First-principles data

TASK run on O vacancy with 2 added H atoms near the amorphous HfO2/amorphous In2O3 interface, 5.4 angstroms inside the HfO2 (amorphous) from interface 1 (remark: one site in one model; a metastable level in HSE06; the same calculation in HSE06 missed its lab check) finished: Fermi level above the amorphous In2O3 VBM at which charge states +1 and 0 have equal formation energy = 0.84 eV
r2SCAN+rVV10 run on silicon-doped tetragonal-phase HfO2 (P42/nmc), doping level 6.25% of cation sites, -1% biaxial strain relative to the polar phase's (111) plane, lowest-energy orientation for this phase, one Hf30Si2O64 SQS cell (remark: the tetragonal cell is distorted, and is tetragonal only on average) finished: average Born effective charge of Si = 3.90 e, average Born effective charge of Hf = 5.18 e, average Born effective charge of O = -2.55 e
r2SCAN+rVV10 run on GeCl4 adsorbed on the bare (0001) facet of Ru, coverage 0.99 per nm², reacted: split into GeCl (on Ru) and 3 × Cl (on Ru), 3 Ge-Cl bonds opened finished: net Bader charge on the adsorbate's original atoms = -1.35 e, work function shift upon adsorption = 0.18 eV
transition-state theory with Eckart tunneling on r2SCAN-D4//ωB97X-D3(BJ) run on gas-phase silylation reaction SiCl(CH3)3 + Si2H6 → CH3SiCl(CH3)SiH3 + SiH3CH3 (remark: not checked against measurements) finished: decadic logarithm of the reaction rate constant in cm³ per molecule per second at 100 °C in the high-pressure limit = -61.0, decadic logarithm of the reaction rate constant in cm³ per molecule per second at 200 °C in the high-pressure limit = -51.4, decadic logarithm of the reaction rate constant in cm³ per molecule per second at 300 °C in the high-pressure limit = -45.1, decadic logarithm of the reaction rate constant in cm³ per molecule per second at 400 °C in the high-pressure limit = -40.6
r2SCAN-D4//ωB97X-D3(BJ) run on metathesis reaction WF6 + Al(C2H5)3 → W(C2H5)F5 + Al(C2H5)2F in the gas phase (remark: not checked against measurements) finished: 298 K reaction enthalpy = -40.7 kJ/mol
B2GP-PLYP-D3(BJ)//ωB97X-D3(BJ) run on the gas-phase dissociative ionization e⁻ + WClBr2 → WBr2⁺ + Cl + 2 e⁻ (remark: not checked against measurements) finished: thermochemical threshold Eth(0 K) = 12.25 eV
transition-state theory on r2SCAN+rVV10 (no better than guessing on published processes) run on bare Cu(111) versus amorphous Al2O3 with 7.2 OH per nm², initial uptake of HfCl4 after the inhibitor butylphosphonic acid (100 Pa; a full layer wherever it stays), precursor at 10 Pa (remark: this method missed its lab check on sticking probabilities; first steps on ideal surfaces, not a film's selectivity; one patch of a glass that a learned potential made; the limits are for a further step that takes 1 s or no time; the slab has a lower form; this approach missed its lab check on selectivity; uptake on Cu(111) is rough) finished: lower bound on log10 of the ratio of uptake rates, Cu(111) to Al2O3, at 150 °C = -5.7, upper bound on log10 of the uptake-rate ratio, Cu(111) to Al2O3, at 150 °C = 68.7
HSE06 run on fluorine substituting for oxygen in amorphous InGaZnO4 generated with a cooling rate of 270 K/ps, site average (remark: a learned potential made the glass; not checked against measurements; the sites that gave a value needn't be typical) finished: reaction energy for filling the oxygen vacancy with ½F2 (charge state 0 → +1, Fermi level at the CBM, negative if favorable) = -4.32 eV, reaction energy for filling the oxygen vacancy with ½F2 (charge state +2 → +1, Fermi level at the CBM, negative if favorable) = -4.44 eV
r²SCAN run on wurtzite GaN with Lu on 16.7% of the cation sites, (0001) film at -1% biaxial strain, one quasi-random Ga40Lu8N48 cell, single domain (remark: the same calculation in r2SCAN+rVV10 missed its lab check) finished: substrate-clamped piezoelectric constant d33,f in the out-of-plane direction = 3.07 pm/V
r2SCAN on HSE06 geometries run on monoclinic HfO2 (space group P21/c), W on Hf's site, charge 0, spin 1, about C1 symmetry, nucleus: O with 2 Hf at 2.04 to 2.11 Å and 1 W at 2.06 Å, 2.06 Å from the atom with the most spin finished: electric quadrupole interaction constant eQV_zz/h of O-17 = -2.74 MHz, spin density integrated over the atom's Voronoi cell = 0.089 electrons
optB88-vdW//rev-vdW-DF2 run on Sc5Cl8 (space group C2/m) (remark: not checked against measurements; has imaginary modes; open d shells are described poorly without a U) finished: ΔHf = -2.04 eV/atom
rev-vdW-DF2 run on the reaction CH2CHCH2* → CH2CHCH* + H* on Si-terminated PtSi(011) (axes b < a < c) (remark: this method missed its lab check) finished: ETS − EIS, with the adsorbed reactant as initial state = 1.10 eV
r2SCAN-D4//ωB97X-D3(BJ) run on gas-phase dissociative ionization e⁻ + HtBu-amd → (CH3)2CNC(CH3)NHC(CH3)3 + CH3⁺ + 2 e⁻, parent molecule: N,N'-di-tert-butylacetamidine finished: thermochemical threshold Eth(0 K) = 12.82 eV
LAK on r2SCAN geometries run on amorphous oxide with a metal composition of In:Ga:Zn = 2:1:2, In atom (bonded to 5 O; 3.73 Å from the defect) at an O vacancy holding two H (charge +2; as one H on metal and a hydroxyl; the missing O was bonded to 2 In and 2 Zn; nearest metals In at 2.2 Å, In at 2.6 Å, Zn at 2.7 Å, Zn at 3.0 Å and In at 3.8 Å) (remark: such values missed their lab check, which had only other elements; a learned potential made the glass; the structure isn't a minimum in HSE06; the sign means little, as η is near 1) finished: indium-115 quadrupolar coupling C_Q = 229 MHz
PBEsol run on polar o-Hf0.5Zr0.5O2 with 6.25% of the cations replaced by Ti, biaxially strained (+2%) (001) film, single Hf15Zr15Ti2O64 SQS, coherent polarization reversal by exchange of the polar and nonpolar spacer layers (remark: not checked against measurements) finished: barrier height for polarization switching = 6.7 meV per formula unit, reaction energy of polarization switching, E_final − E_initial, without dopant rearrangement = -0.4 meV per formula unit, switched charge density along c divided by two (Ps) = 43.7 μC/cm²
r2SCAN + spin-orbit coupling run on AuGa (space group Pnma), r2SCAN structure, axes b < a < c finished: areal ballistic conductance for transport normal to the (111) plane = 0.555 ×10¹⁵ S/m²
ωB97M-V/C-PCM//B3LYP-D4 run on NH2OH + GeH2(SiH3)2 → GeH2(ONH2)(SiH3) + SiH4 (in water), 1 M undissociated species in pure water, implicit solvent only (remark: checked against only a few measurements) finished: ΔG at 25 °C = 5.0 kJ/mol
B3LYP-D4/C-PCM run on aqueous cleavage of the Si-H bond of Si(SiH3)3-H (a cluster model of silicon) by HO2⁻ (keeping its O-O bond), extra explicit waters: 3, etchant: 1 M, mechanism: associative (remark: this method missed its lab check) finished: free energy rise between the two structures that determine the ωB97M-V barrier (25 °C) = 88.9 kJ/mol
ωB97M-V//ωB97X-D3(BJ) run on gas-phase dissociative ionization e⁻ + ZrCl(OMe)3 → ZrCl(OMe)2 + OCH3⁺ (rearranged) + 2 e⁻ (remark: not checked against measurements) finished: thermochemical threshold Eth(0 K) = 12.02 eV
optB88-vdW//rev-vdW-DF2 run on the reaction Sc(acac)* + H* → Sc* + Hacac* on Al/Sc-terminated Al3Sc(111), Hacac: acetylacetone (enol), acac: acetylacetonate (remark: this method puts whole depositions too far uphill) finished: surface reaction energy ΔE, each adsorbate in its own cell = 2.55 eV
RPBE on rescaled rev-vdW-DF2 geometries run on substitutional B at the Ti site 1.3 Å below the Al-terminated Al3Ti(110) surface, B displaced from the lattice site after relaxation (remark: the same calculation in rev-vdW-DF2 missed its lab check on pure metals; metastable, as a structure with a displaced host atom lies lower) finished: substitution energy of B for Ti (B referenced to gas-phase BH3 minus 3/2 H2, Ti to solid Ti) = 2.44 eV, energy of segregation from the corresponding site 4.0 Å deep to this site (negative if favorable) = 0.11 eV
r2SCAN on r2SCAN+rVV10 geometries run on hydrogenated amorphous silicon nitride (SiN:H) with 20% H (modelled as Si44N62H26), reaction Si-N + H2O → Si-OH + H-N of one molecule with one Si-N bond, at one 1.74 Å bond picked for a low transition state, with the attacked Si bonded to 4 N, and the leaving N to 1 H and 2 Si at angles of 115° and 124° to the bond (remark: not checked against measurements; the glass is a bond-switching model) finished: initial-state energy (molecule next to the bond) referenced to the free gas and the bare glass = 0.26 eV
harmonic transition-state theory on r2SCAN+rVV10//rev-vdW-DF2 run on surface reaction CH2N_ads → HCN_ads + H_ads on tetragonal MoSi2(110) terminated by both Mo and Si atoms (remark: the same calculation in rev-vdW-DF2 missed its lab check on barriers) finished: lg(k_fwd/s⁻¹) at 200 °C = 3.2, lg(k_fwd/s⁻¹) at 300 °C = 4.9, lg(k_fwd/s⁻¹) at 400 °C = 6.1, log10(k_rev/s⁻¹) at 300 °C, per site at unit coverages = 6.2
ωB97M-V/SMD//B3LYP-D4 run on the third intermediate in the aqueous cleavage of the B-N bond of B(OH)2-NHSiH3 (a cluster model of SiBN) by F⁻, 3 further explicit waters, etchant at 1 mol/L, associative path; at this point: adduct finished: WBI of the B–N bond to the leaving group = 0.52, IAO charge on the central B atom = 0.88 e, partial charge on the leaving nitrogen from intrinsic atomic orbital analysis = -0.86 e, Wiberg bond order (WBO) of the new boron–fluorine bond = 0.67
optB88-vdW//rev-vdW-DF2 run on W3O8 (space group Pbam) (remark: not checked against measurements) finished: ΔHf = -2.35 eV/atom [measured: W3O8 (monoclinic): formation enthalpy -2274 kJ/mol (298 K)]
r2SCAN+rVV10 run on bare rutile TiO2(110), etch step CH3F(g) → CH3 (on 1 O) + F (on 1 Ti) (CH3F breaking its C-F bond), 1.15 nm² cell (remark: not checked against measurements; sensitive to the slab's thickness) finished: adsorption energy E_ads prior to reaction, with negative values for exothermic adsorption = -0.77 eV, E(product) − E(separated reactants) = -1.83 eV
r2SCAN-D4//ωB97X-D3(BJ) run on gas-phase ion-pair formation e⁻ + MoCl4(NMe2) → MoCl4⁻ + NMe2⁺ + e⁻ (remark: not checked against measurements; a ground state's spin is unsure; the ion is taken intact, though it has a lower isomer) finished: thermochemical threshold Eth(0 K) = 7.89 eV
PBE0-D3(BJ)/SMD//B3LYP-D4 with no outer waters run on the aqueous conversion of [TiO(C4H6O6)(H2O)4]²⁺ (distorted octahedral, singlet, ligand bound by 1 carboxyl O, protonated at alcohol O ×2 and carboxyl O ×2) to [Ti(C4H5O6)(OH)(H2O)3]²⁺ (octahedral, singlet, ligand bound by 1 alcohol O and 1 carboxyl O, protonated at alcohol O and carboxyl O ×2), balanced by liquid water; ligand, in any protonation state: L-tartrate (remark: not checked against measurements) finished: standard free energy change ΔG° at 25 °C = -14.8 kJ/mol
r²SCAN run on MoP (space group P-6m2), Ru in solid solution, element-rich limits at μi = μi(pure element) or where a vacancy formation energy reaches zero, other compounds neglected (remark: not checked against measurements) finished: equilibrium interstitial diffusion activation energy Q in the Mo-rich limit, measured from its lowest-energy site = 6.19 eV, equilibrium interstitial diffusion activation energy Q in the P-rich limit, measured from its lowest-energy site = 7.60 eV
HSE06 on r2SCAN geometries run on amorphous Ga-Zn oxide (Ga:Zn = 1:1), Zn atom (neighbours O at 1.89, 1.93, 1.97 and 2.03 Å; nearest metal Zn at 2.96 Å; 5.11 Å from the defect) at an O vacancy holding one H (charge 0; as H on metal; the missing O was bonded to 2 Ga and 1 Zn; nearest metals Ga at 1.9 Å, Ga at 1.9 Å, Zn at 2.0 Å, Ga at 3.6 Å and Ga at 3.6 Å) (remark: not checked against measurements; a learned potential made the glass; it may ionize in a larger cell; the isotropic part lacks core polarization; this form is never the stable one in HSE06) finished: ⁶⁷Zn isotropic hyperfine parameter A_iso = 14.6 MHz, zinc-67 principal hyperfine parameter A of smallest magnitude = 13.3 MHz, ⁶⁷Zn hyperfine coupling Ayy (intermediate-magnitude principal value) = 13.9 MHz, principal ⁶⁷Zn HFCC (largest in magnitude) = 16.6 MHz
r2SCAN+rVV10 run on 3-hexyne adsorbed on β-Si3N4(0001) with 6.0 F and 6.0 NH per nm², not dissociated, surface concentration 0.67E14 cm-2 (remark: not checked against measurements) finished: ΔE_ads (negative means binding) = -0.55 eV
r2SCAN ΔSCF on r2SCAN+rVV10 geometries run on F-terminated Si(100)-(2×1) (one F per dimer atom), surface Si atom (bonded to H and 3 Si; 1.5 Å below the adsorbate-free surface's top heavy atom) beside reacted SiHMe3 (split into C3H9FSi (with F from the slab, with no bond to the surface) and H (on Si)), coverage 0.85 × 10¹⁴ cm⁻² (remark: its lab check passed, but had no case like this; other products may be lower) finished: Si 2p3/2 XPS binding energy referred to the vacuum level of the surface before adsorption and calibrated to a single measured peak = 105.70 eV, Si 2p3/2 binding energy shift relative to the substrate peak = 0.16 eV, initial-state term of ΔEB(Si 2p3/2) relative to the substrate line = -0.11 eV, Si 2p3/2 final-state shift vs. the substrate line = 0.27 eV